Task: estimate the r2SCAN result for one additional Br atom incorporated in an amorphous Ru50Ta50 matrix (mean over cells, without zero-point energy) (remark: not checked against measurements; a site's energy may be too low, if the glass itself settled; a most stable site has a host atom moved to another place, and a lower one may have been missed; the chain of hops may not join up in DFT; for H in metallic glasses such barriers are mostly above the measured ones; a learned potential made the glass).
Answer: E_a for diffusion 2.66 eV

Task: estimate the r2SCAN result for one additional C atom incorporated in an amorphous Ta50N32O18 matrix (in one cell, at the highest saddle of the easiest endless path, with nearby atoms N 1.46, Ta 2.15, Ta 2.17, Ta 2.26, Ta 2.27, Ta 2.60 Å away, without zero-point energy) (remark: not checked against measurements; a most stable site has a host atom moved to another place, and a lower one may have been missed; for H in metallic glasses such barriers are mostly above the measured ones; a learned potential made the glass).
Answer: E_a for diffusion 4.03 eV

Task: estimate the r2SCAN result for one additional Br atom incorporated in an amorphous Ta2N matrix (in one cell, at the highest saddle of the easiest endless path, with nearby atoms Ta 2.47, Ta 2.51, Ta 2.52, Ta 2.56, Ta 2.58, Ta 2.76 Å away, without zero-point energy) (remark: not checked against measurements; a site's energy may be too low, if the glass itself settled; a most stable site has a host atom moved to another place, and a lower one may have been missed; for H in metallic glasses such barriers are mostly above the measured ones; a learned potential made the glass).
Answer: E_a for diffusion 4.66 eV

Q: What does r2SCAN give for one additional C atom incorporated in an amorphous Ti47N33O20 matrix (mean over cells, without zero-point energy) (remark: not checked against measurements; a site's energy may be too low, if the glass itself settled; a most stable site has a host atom moved to another place, and a lower one may have been missed; an unconverged hop may be higher; the chain of hops may not join up in DFT; for H in metallic glasses such barriers are mostly above the measured ones; a learned potential made the glass)?
A: The E_a for diffusion is 4.69 eV.

Q: What does PBEsol on rescaled r²SCAN geometries give for one additional O atom incorporated in an amorphous W39Si23N38 matrix (in one cell, at the highest saddle of the easiest endless path, with nearby atoms Si 1.70, Si 1.81, N 2.34 Å away, without zero-point energy) (remark: not checked against measurements; a most stable site has a host atom moved to another place, and a lower one may have been missed; for H in metallic glasses such barriers are mostly above the measured ones; a learned potential made the glass)?
A: The E_a for diffusion is 2.74 eV.

Task: estimate the r2SCAN result for one additional N atom incorporated in an amorphous Ru50Ta50 matrix (in one cell, at the highest saddle of the easiest endless path, with nearby atoms Ta 2.01, Ru 2.02, Ta 2.03, Ta 2.31 Å away, without zero-point energy) (remark: not checked against measurements; a most stable site has a host atom moved to another place, and a lower one may have been missed; for H in metallic glasses such barriers are mostly above the measured ones; a learned potential made the glass).
Answer: E_a for diffusion 1.94 eV

Q: What does RPBE on rescaled r²SCAN geometries give for one additional O atom incorporated in an amorphous Ta50Si20N30 matrix (in one cell, at the highest saddle of the easiest endless path, with nearby atoms Si 1.75, Ta 2.05, Ta 2.19, Ta 2.21 Å away, without zero-point energy) (remark: not checked against measurements; a most stable site has a host atom moved to another place, and a lower one may have been missed; for H in metallic glasses such barriers are mostly above the measured ones; a learned potential made the glass)?
A: The E_a for diffusion is 2.62 eV.